{"compound": "sapphire (alumina)", "system": "Ge-Zn pair (Ge_Al–Zn_Al)", "method": "r²SCAN", "remark": "some electrons of Ge_Al–Zn_Al(-4) may be the host's own; Ge_Al–Zn_Al(-4) may not be converged", "metastable (3−/4−) level relative to the valence band maximum [eV]": 7.37}
{"compound": "LaCoIn5", "space_group": "P4/mmm", "system": "(001) surface, ending in LaIn over 2 In and, on the other side, ending in 2 In over Co", "method": "r²SCAN", "average surface formation energy [J/m²]": 0.80, "mean tensile surface stress τ (in-plane average) [N/m]": 1.1}
{"compound": "Ba5Pt2O9", "space_group": "P321", "system": "K atom occupying a Ba lattice site (K_Ba), 2d site at (1/3, 2/3, 0.25)", "method": "HSE", "remark": "further charges may be stable", "acceptor ionization energy (0/1−) [eV]": 0.62, "(0/1−) level's depth below the conduction band minimum [eV]": 3.06}
{"compound": "sphalerite (zinc sulfide)", "system": "vacancy-H pair (V_Zn–H_i)", "method": "HSE", "association energy for (V_Zn–H_i)[1−] formed from V_Zn[2−] + H_i[1+] (energy released on pairing) [eV]": 2.28}